| Compound | Symmetry | Case | Functional | Remark | Result |
|---|---|---|---|---|---|
| (10-14) ilmenite-type magnesium titanium trioxide surface | - | - | r2SCAN+rVV10 | - | valence band maximum below the vacuum level 7.22 eV |
| layered perovskite Sr2RuO4 | I4/mmm | (001) surface, slab: large | RPBE | - | Ead of H using RPBE -0.308 eV |
| ordered Mg0.5Cd0.5Te | P-4m2 | Pd_{i} | r2SCAN+rVV10 | - | Eb of one added Pd atom -0.72 eV; volume change on inserting one Pd atom 6.2 Å³; ΔM_tot of the cell on adding one Pd atom 0.00 μB |
| magnesium metagermanate ilmenite | - | - | the study of doping limits (r2SCAN, against HSE06's band edges) | - | p-type Fermi-level pinning energy above the valence-band maximum 1.99 eV; E_CBM − E_pin for n-type doping 1.16 eV |
| Bi3O2F5 | Pnma | - | r2SCAN | - | theoretical density 8.52 g/cm³; ΔE vs. competing phases 16 meV per atom; E_coh per atom 3.91 eV/atom |
| Al15Sn8WO32 | P1 | - | r2SCAN | the magnetic order is undecided | magnetic moment per atom 0.02 Bohr magnetons per atom |
| ZrInSn | Cmcm | (151) surface | r2SCAN | - | specific surface energy 1.06 J/m^2 |
| Y4GeTe3 | Cmmm | - | r2SCAN+rVV10 | - | E_form -1.54 eV/atom |
| ordered RhGa0.5Al0.5 | Fm-3m | - | r2SCAN | - | elastic shear modulus 98 GPa; Young's modulus (Y) 256 GPa |
| Bi7Cu16SeO32 | C2 | - | r2SCAN+U | - | mean atomic volume 11.5 Å3/atom |
| MnFeAs | P-62m | - | r2SCAN | - | magnetic moment per atom 0.00 Bohr magnetons per atom |
| ZrCuP2 | P4/nmm | - | r2SCAN | - | elongation of the crystal's equilibrium form 1.1; equilibrium crystal shape (ECS) flatness 1; mean specific surface energy of the Wulff polyhedron 1.069 J/m^2; formation energy E_f of 5 nm NPs -0.721 eV/atom; Wulff shape sphericity Ψ 0.93 |